Calculated properties

HSE06 (partly with r2SCAN force constants) + T-matrix run on 3C-SiC in F-43m, Zr on Si's site, neutral (remark: not checked against measurements; from a small supercell, whose images affect the defect strongly) finished: lowest resonant phonon-scattering frequency (sharp or broad, from the scattering phase shifts) = 4.7 THz